Computed values

adsorbed H2 on a bare monoclinic ZrO2 (-111) surface, molecularly adsorbed at 0.75 per nm² | r2SCAN+rVV10 | shortest H_ads–Zr_surf bond distance 2.53 Å | largest change in d(H–H) from the free to the adsorbed molecule 0.010 Å